Task: estimate the PBEsol result for a V_Sr^× center in NbO6Sr2Ti (space group Fm-3m, cubic) (30-site supercell).
Answer: mean outward NN displacement Δr around the defect 0.057 angstrom and maximum host-atom displacement 0.113 angstrom